Calculated properties

We ran r2SCAN on SrMgRh<sub>4</sub> (space group #216) and found that its colour CIELAB (L*) is 86, its colour CIELAB (a*) is 2, its colour CIELAB (b*) is 7 and its colour CIELAB (C*) is 7. When TmRh2Si2 (thulium rhodium silicide) (space group #139) is calculated with r2SCAN, the colour CIELAB (L*) is 79, the colour CIELAB (a*) is -4, the colour CIELAB (b*) is 10 and the colour CIELAB (C*) is 11. When Y<sub>3</sub>ZrPd<sub>12</sub> (space group #123) is calculated with r2SCAN, the colour CIELAB (L*) is 79, the colour CIELAB (a*) is 0.00, the colour CIELAB (b*) is -3 and the colour CIELAB (C*) is 3. When RuAuZn (space group #129) is calculated with r2SCAN, the colour CIELAB (L*) is 83, the colour CIELAB (a*) is 3, the colour CIELAB (b*) is -1 and the colour CIELAB (C*) is 3.